DFT results

When iridium-site germanium (Ge_Ir) (site 1 of 2) in TaIr (space group Pmma, orthorhombic) (1 of 12 replaced) is calculated with HSE06, the substitutional energy is 1.3 eV.
We ran PBEsol on the (11-20) surface of V3Mo2 (space group R-3m) (6.3 Å film) and found that its vacuum work function is 4.8 eV.
We ran r2SCAN on a neutral boron monovacancy (V_B) in YB (space group R-3m, rhombohedral) (28-site supercell) and found that its mean outward displacement of first-shell atoms from the defect site is 0.324 Å and its largest atomic shift in the host crystal is 0.324 Å.
When a neutral selenium monovacancy (V_Se) (next to 6 Ca) in Ca4LaSe5 (space group I4/mmm, tetragonal) (relative to the pure elements, supercell of 30 atoms) is calculated with vdW-DF3-opt2 (remark: doubtful: it includes the strain energy of another functional's geometry), the formation energy is 4.8 eV.
We ran HSE06 on a neutral Pd vacancy (site 1 of 3) in Sr2MgPd4Sb3 (space group P-4m2) (30-atom cell) and found that its density of states N(E) averaged over approximately E_F ± 0.4 eV is 0.350 states/eV per atom.
When iodine-site tellurium (Te_I) in SrHOI (space group P6_3mc, hexagonal) (1 of 8 replaced) is calculated with HSE06, the substitutional energy is 2.4 eV.
We ran r2SCAN+rVV10 on the (11-20) surface of SrMnTeO6 (space group P312) (7.6 Å film) and found that its magnetization M is 0.3 Bohr magnetons per atom.
We ran r2SCAN on a neutral zirconium-on-tantalum antisite (Zr_Ta) (site 2 of 2) in ZrTa3C4 (space group I4/mmm, tetragonal) (40-site supercell) and found that its mean outward displacement of first-shell atoms from the defect site is 0.047 Å and its largest atomic shift in the host crystal is 0.051 Å.
We ran r2SCAN+D3(BJ)-ATM on a (1 0 1)-oriented Ba3In2O4S2 surface (space group I4/mmm, tetragonal) (film thickness 8.4 Å) and found that its ionization potential (IP) is 4.7 eV.
When the (100) surface of VNiSi (space group Pnma) (14.8 Å film) is calculated with PBEsol (remark: doubtful: the cells may be in different spin or electronic states, so their differences needn't come from the stated change), the surface formation energy is 3.3 J m-2.
When a (11-20)-oriented LaRu surface (space group P6_3/mmc, hexagonal) (film thickness 4.9 Å) is calculated with PBEsol, the density of states N(E) averaged over approximately E_F ± 0.2 eV is 0.817 states/eV per atom.
When a neutral phosphorus monovacancy (V_P) in Ga4PAs3 (space group P-4m2, tetragonal) (32-site supercell) is calculated with PBEsol, the computed HOMO-LUMO energy gap ΔE_HL is 0.000 eV.
We ran BEEF-vdW on Y2RuF2 (space group I4/mmm, tetragonal) and found that its density of states N(E) averaged over approximately E_F ± 0.2 eV is 0.215 states/eV per atom.
When a neutral selenium monovacancy (V_Se) (site 1 of 2) in La5PSe4 (space group I4/mmm, tetragonal) (relative to the pure elements, supercell of 30 atoms) is calculated with LDA (remark: doubtful: it includes the strain energy of another functional's geometry), the formation energy is 4.9 eV.
We ran r2SCAN on lead-site aluminum (Al_Pb) (site 1 of 2) in lead(II,IV) oxide (Pb3O4) (space group Pbam, orthorhombic) (1 of 12 replaced) and found that its unit cell dimension b is 9.774 Å, its lattice constant c is 3.378 Å, its ⟨d⟩ from the doped site to its 6 NNs is 1.993 Å and its per-atom volume change ΔV/V_0 is -4.695 %.
We ran r2SCAN on Bi substituting for Ni in V3Ni (space group Pm-3n) (1 in 8) and found that its substitutional energy is 2.3 eV.
We ran r2SCAN+SOC on antimony-site indium (In_Sb) (4-fold site) in LaCuPdSb2 (space group Cmme, orthorhombic) (1 of 12 replaced) and found that its density of states N(E) averaged over approximately E_F ± 0.4 eV is 0.399 states/eV per atom.
We ran PBEsol on BaSrLaFeO6 (space group F-43m) (remark: not the ground state) and found that its highest spin moment of any atom is 2.388 Bohr magnetons.
We ran PET-OMat-S (machine-learned potential) on Au2HgSiSTe3 (space group Cm) and found that its cell volume per atom is 30 Å³ per atom.
When platinum-site gold (Au_Pt) in La8RuIrPt2 (space group P2/m, monoclinic) (1 of 8 replaced) is calculated with r2SCAN, the substitutional energy is 1.1 eV.
We ran rVV10 on a free-standing 2D crystal of Ta3TeI7 (space group P6_3mc, hexagonal) (1 layer thick) (remark: doubtful) and found that its effective mass of electrons is 1.88 m₀.
When a neutral aluminum monovacancy (V_Al) (site 4 of 4) in Ni3Al8 (space group C2/m, monoclinic) (Al-rich case, periodic cell with 33 atoms) is calculated with LDA (remark: doubtful: it includes the strain energy of another functional's geometry), the formation energy is 0.3 eV.
When a (11-20)-oriented Co2AgAl surface (space group P-6m2, hexagonal) (film thickness 6.7 Å) is calculated with PBEsol+DMFT, the largest long-lived d-shell local moment in the paramagnetic state is 1.164 Bohr magnetons, the largest instantaneous d-shell magnetic moment is 1.677 Bohr magnetons and the effective mass enhancement is 2.795.
We ran optPBE-vdW on Pd7PtSn (space group Fmm2) and found that its computed bandgap energy is 0.0 eV.